Simulation summary

Compound & Symmetry & Case & Functional & Result \\
\hline
Hf$_{0.37}$Zr$_{0.63}$Se$_2$ & P$\bar{3}$m1 & randomly mixed alloy & r2SCAN+rVV10 & enthalpy of formation -1.6 eV/atom \\
GdVO4 & I41/amd & (100) surface, ending in O over GdVO2, from the bulk band edges & hybrid DFT (HSE06) & EA 4.1 eV \\
YbMn$_4$Al$_8$(110) surface & I4/mmm & top layer half a plane of Mn, then 2 Al & DFT (r2SCAN) & Mn magnetic moment (topmost sites, within atomic spheres) 3.87 Bohr magnetons \\
orthorhombic PbBr$_2$(100) surface & - & top layer Br, then Pb and Br & r2SCAN+rVV10 & shift of the outer Br atoms toward the vacuum, relative to the slab midplane 0.32 Å \\